[r²SCAN] (1 0 0) intermetallic Fe5Co24 surface (No. 217): surface energy = 2.44 J m-2
[r²SCAN+rVV10] Cd4ZnS5 (I-4), (310) surface: surface energy = 0.76 J m-2
[r²SCAN] (10-12) intermetallic Ti2Sn surface (No. 194): surface energy = 1.64 J m-2
[GGA-PBEsol] TaMoN (tantalum molybdenum nitride) (No. 129), (0 0 1) face: surface energy = 1.51 J m-2
[r²SCAN] (4 0 1) intermetallic V8MoCr2 surface (No. 12): surface energy = 2.67 J m-2
[r²SCAN] (2 1 1) intermetallic La2Au2Cd surface (No. 127): surface energy = 0.87 J m-2
[r²SCAN] Mg2In (P-62m), (11-21) surface: surface energy = 0.62 J m-2
[r²SCAN] Y6VO12 (yttrium vanadium oxide) (No. 148), (0001) face: surface energy = 0.84 J m-2
[r²SCAN] (0 1 0) gamma-cobalt(II) metavanadate surface (No. 2): surface energy = 0.53 J m-2
[r²SCAN] Na2BaTa2O7 (I4/mmm), (001) surface: surface energy = 0.49 J m-2
[r²SCAN] Y2Zr8O19 (yttrium zirconium oxide) (No. 115), (1 0 5) face: surface energy = 1.03 J m-2
[r²SCAN] (1 3 1) intermetallic TiCoPt surface (No. 63): surface energy = 2.00 J m-2